Calculated properties

- Ni1 Si2 (Fm-3m), V_Si–N complex, N next to 3 Si and 1 Ni: r2SCAN meta-GGA QTAIM atomic charge q(N) -2.18 e, Bader atomic volume of nitrogen 12.8 Å³
- amorphous 1:4:1 indium-gallium-zinc oxide, Ga atom (bonded to 5 O; 2.74 Å from the defect) at interstitial H (charge -1; as a hydroxyl; nearest metals Ga at 2.3 Å, Ga at 2.5 Å, Ga at 2.5 Å, Ga at 2.6 Å and Ga at 2.7 Å): LAK on r2SCAN geometries (remark: such values missed their lab check; a learned potential made the glass; it may ionize in a larger cell; metals trap two of the electrons, and in HSE06 such forms are almost never as stable as charge +1) ⁷¹Ga NMR quadrupolar coupling parameter C_Q -12.2 MHz
- (110)-oriented Si with an otherwise H-saturated surface, reaction SnH3* + H* → SnH2* + H2(g) (elimination from an adsorbed fragment; the group's H leaves with the other site's H) at two bonded surface atoms (Si-SnH3 and Si-H), 1.25 nm² cell: HSE06-D3(BJ)//r2SCAN+rVV10 with a ωB97M-V cluster correction (remark: not checked against measurements) energy barrier 2.19 eV
- antipolar orthorhombic (Pbca) ZrO2 with Al on 12.5% of the cation sites and compensating vacancies on 3.12% of the O sites, with the dopants filling adjacent cation planes in turn, normal to the polar phase's a axis, stress-free, Zr28Al4O62 cell: HSE06 on r2SCAN+rVV10 geometries (remark: not checked against measurements; the polar phase is strongly distorted) energy relative to the polar orthorhombic Pca2_1 phase 17.7 meV per formula unit
- gaseous SiH2(NH2), name: amidodihydridosilicon: binary-encounter-Bethe (BEB) theory on G0W0 levels//ωB97X-D3(BJ) (remark: not checked against measurements) kiz (Maxwellian, Te = 2 eV) 4.2e-16 m³/s, kiz (Maxwellian, Te = 3 eV) 2.5e-15 m³/s, kiz (Maxwellian, Te = 5 eV) 1.3e-14 m³/s, kiz (Maxwellian, Te = 10 eV) 5.9e-14 m³/s
- a-InGaO (In:Ga = 1:1), Ga atom (with a share of the trapped electrons; neighbours O at 1.91, 1.92, 2.04 and 2.08 Å; nearest metal Ga at 3.00 Å; 1.52 Å from the defect) at an O vacancy (charge 0; the missing O was bonded to 3 In and 1 Ga; nearest metals Ga at 1.5 Å, In at 2.0 Å, In at 2.4 Å, In at 2.5 Å and Ga at 3.5 Å): r2SCAN meta-GGA (remark: such values missed their lab check; a learned potential made the glass) ⁷¹Ga NMR quadrupolar coupling parameter C_Q -18.2 MHz, quadrupole asymmetry parameter η 0.47
- bare Cu(111) surface, surface Cu atom (bonded to 9 Cu, and to Ti of the adsorbate; 0.1 Å above the adsorbate-free surface's top heavy atom) beside intact adsorbed Ti(NMe2)4, coverage 0.67 per nm²: RPBE ΔSCF on r2SCAN+rVV10 geometries (remark: its lab check passed, but had no case like this) binding energy of the Cu 2p3/2 photoemission line (zero at the Fermi level, calibrated using one measured line) 932.57 eV, Cu 2p3/2 binding energy shift relative to the substrate peak -0.24 eV
- interstitial H in amorphous In-Si oxide (In:Si = 14:1), mean over sites: HSE06 (relaxed in HSE06) (remark: a learned potential made the glass; not checked against measurements) lowest single-hop barrier for proton transfer to another O, charge +1 0.63 eV
- the reaction Ru(C6H6)(chd)* → Ru(chd)* + C6H6* on Ru(0001) precovered with 7.5 CO per nm², 1.59 nm² cell, chd: 1,3-cyclohexadiene: optB88-vdW//rev-vdW-DF2 (remark: the same calculation in rev-vdW-DF2 missed its lab check on clean surfaces' barriers; the path may rise further; only an estimate, as no saddle converged) forward activation barrier from the adsorbed reactant 0.82 eV
- gaseous SiCp, name: (cyclopentadienyl)silicon: G0W0@ωB97X-D3(BJ)//ωB97X-D3(BJ) (remark: not checked against measurements) IE of occupied level 13, numbered from the top with degenerate levels merged 17.8 eV, IE of occupied level 14, numbered from the top with degenerate levels merged 18.3 eV, IE of occupied level 15, numbered from the top with degenerate levels merged 22.7 eV, IE of occupied level 16, numbered from the top with degenerate levels merged 23.2 eV, IE of occupied level 17, numbered from the top with degenerate levels merged 27.4 eV
- amorphous 3:2:1 indium-gallium-zinc oxide, Zn atom (neighbours O at 1.94, 1.99, 2.08 and 2.17 Å; H at 1.85 Å; nearest metal In at 3.08 Å; 1.85 Å from the defect) at interstitial H (charge -1; as H on metal; nearest metals Zn at 1.8 Å, In at 1.9 Å, Ga at 2.6 Å, Ga at 3.0 Å and In at 3.0 Å): r2SCAN meta-GGA (remark: such values missed their lab check; a learned potential made the glass; usually not the lowest form at this charge; the sign means little, as η is near 1) zinc-67 quadrupolar coupling C_Q -19.4 MHz, quadrupole asymmetry parameter η 0.89
- bare RuAl(110), ordered monolayer of the carboxylic acid C12H24O3 (R-COOH → RCOO* + ½ H2, R = 11-hydroxyundecyl), 3.19 molecules per nm², 2 per cell: r2SCAN+rVV10 on rev-vdW-DF2 geometries (remark: not checked against measurements; r2SCAN+rVV10's magnetism here may be an artefact) reaction energy per molecule relative to the uncoated surface and gas-phase molecules (negative = favorable) -2.26 eV, bare-substrate work function 4.81 eV
- Ge–O bond-breaking reaction in the etching of GeO2 by aqueous HF2⁻ with NH4⁺, modeled by the Ge(OH)3-OGe(OH)3 cluster, 3 further explicit waters, etchant at 1 mol/L, its parts already together, associative path: r2SCAN-D4/SMD//B3LYP-D4 (remark: this method missed its lab check) ΔGRC relative to isolated reactants (T = 25 °C) -7.6 kJ/mol
- bare Rh(111), ordered monolayer of the amine C8H19N (R-NH2 → RNH2*, R = octyl), 4.6 molecules per nm², 2 per cell: optB88-vdW on rev-vdW-DF2 geometries (remark: this kind of calculation missed its lab check; such changes were mostly too negative; noisy by about 0.05 eV) work function change upon coating -3.13 eV
- Si2 Zr1 (Cmcm), interstitial Pd diffusion, axes c < a < b: r2SCAN meta-GGA Bader charge of Pd in the lowest-energy configuration -1.75 e, μ(Pd) in the lowest-energy state 0 Bohr magnetons, ground-state relaxation volume 17.6 Å³, minimum Pd-Si distance in the ground state 2.33 Å, minimum Pd-Zr distance in the ground state 2.96 Å
- 4H-SiC(000-1):H (1 H per top C), etch step H(g) → H (on the site's own C), with the surface's Si-C (the named bond) parted, which frees CH4 (the first reaction of H• near the C-Si back bond of (*Si)CH3; once the site has reacted with 2 H2), 0.98 nm² cell: rev-vdW-DF2//r2SCAN+rVV10 (remark: r2SCAN+rVV10 missed its lab check on barriers; another bond may react more easily; on the hexagonally stacked one of this polytype's two terraces; semilocal DFT tends to lower or remove radicals' barriers) activation energy from the adsorbed state 0.16 eV, ΔE‡ measured from the separated reactants 0.05 eV, reverse activation energy 2.90 eV, Ea,overall (largest value of later-state energy minus earlier-state energy) 0.16 eV
- antiferrodistortive SrTiO3, Os-on-Ti substitution, charge -1, spin 1/2, about C4h symmetry, nucleus: O with 2 Ti at 1.93 to 1.99 Å and 2 Sr at 2.68 to 2.69 Å, 4.46 Å from the atom with the most spin, mean of 4 alike: DD-PBE0 on HSE06 geometries (remark: some of the distortion may be the host's own) Fermi contact hyperfine coupling a_iso of ¹⁷O -0.48 MHz, ¹⁷O anisotropic HFCC A_aniso (A∥ = A_iso + 2A_aniso) -0.65 MHz, ¹⁷O quadrupole coupling constant -0.96 MHz, Voronoi atomic spin population ρ 0.004 electrons
- rhombohedral perovskite LaAlO3, Al monovacancy next to a N-on-O substitution, in its lowest form at each charge: DD-r2SCAN (remark: the pair may not be bound; not checked against measurements) (3-/+) transition level above the valence band 2.98 eV
- a-InGaO (In:Ga = 2:1), Ga atom (bonded to 5 O at 1.86 to 2.08 Å) (the higher in coupling of 2 such), defect-free, quenched sample 4: r2SCAN meta-GGA (remark: such values missed their lab check; a learned potential made the glass) ⁷¹Ga NMR quadrupolar coupling parameter C_Q -23.9 MHz, quadrupole asymmetry parameter η 0.52
- bare β-Si3N4(0001), F atom (bonded to C, and to Si of the surface) of intact adsorbed CHF3, coverage 0.67 per nm²: HSE06 ΔSCF on r2SCAN+rVV10 geometries (remark: its lab check passed, but had no case like this; the surface is metastable, as it has a lower form; at best metastable, as a reacted form is lower; less sure, as electrons probably drifted into a level that the hole pulls down) EB(F 1s) (adsorbate-free surface E_vac = 0, calibrated to one experimental line) 693.95 eV
- α-Ga2O3 (R-3c) with Nb at 3.12% of the Ga positions and a dopant density of 1.3 × 10²¹ /cm³, periodic array of neutral dopants, at the undoped r2SCAN lattice, no spin-orbit coupling: LAK on r2SCAN geometries (remark: not checked against measurements) E − E_VBM of the second-lowest minority-spin Nb d level in the conduction band, band average 6.57 eV, lowest energy of the second-lowest minority-spin Nb-d-like band in the conduction band above the valence band maximum 6.49 eV, E_top − E_VBM of the second-lowest minority-spin Nb d-derived level in the conduction band 6.61 eV, occupation of the second-lowest minority-spin Nb d level in the CB 0.0 %, Nb weight of the second-lowest minority-spin Nb d state in the conduction band 68 %
- O_i near the Al2O3/GaN(0001) interface, 0.0 Å into the GaN from interface 2, the N face, (000-1), of GaN against Al2O3, bonded to 3 Ga at charge +2, bonded to 3 Al at charge -2: HSE06 hybrid DFT (remark: one site in one model; a metastable level; not converged with the cell's size; its depth differs with its charge; this method missed its lab check; includes rebonding) position of the vertical -1 → -2 level above the top of the valence band of GaN 2.73 eV, Franck-Condon shift in the final state of the -1 → -2 charge transition 1.82 eV, ΔQ (-1/-2) 8.6 amu^½ Å
- nitrogen vacancy (V_N) in the vicinity of the Al2O3/Al0.25Ga0.75N(0001) interface, 1.5 Å into the Al0.25Ga0.75N from interface 1, the Ga face, (0001), of Al0.25Ga0.75N against Al2O3: TASK (remark: one site in one model; shallow levels aren't counted; the defect moves or rebonds away from this site; a lower state of another sort isn't counted) equilibrium charge state with EF = E_VBM of Al0.25Ga0.75N 3 e, q(EF = E_CBM), Al0.25Ga0.75N -1 e
- low-density amorphous InGaZnO4 (5.24 g/cm³), O atom (neighbours Ga at 1.86 Å (which has 3 O), Zn at 1.99 Å (4 O), In at 2.09 Å (5 O); 2.78 Å from the defect) at an O vacancy (charge 0; the missing O was bonded to 2 Ga and 1 Zn; nearest metals Ga at 1.3 Å, Ga at 1.5 Å, Zn at 3.1 Å, Ga at 3.9 Å and In at 3.9 Å), 1 eV broadening, energy scale calibrated to ZnO's measured peak: r2SCAN with half a core hole (remark: not checked against measurements; a learned potential made the glass) σ_peak (O K-edge absorption, 1st of 4 peaks) 1.01 Mb, peak absorption cross section at the oxygen K edge (2nd peak out of 4) 0.80 Mb, oxygen K-edge X-ray absorption cross section at peak 3 of 4 0.81 Mb, photoabsorption cross-section σ at O K-edge peak 4 of 4 0.54 Mb